Simulation summary

| formula | case | functional | on-site magnetic moment of the solute [μB] | change in total magnetic moment due to the defect [μB] |
|---|---|---|---|---|
| fcc nickel | Ge substitutional | RPBE | 0.0 | -2.4 |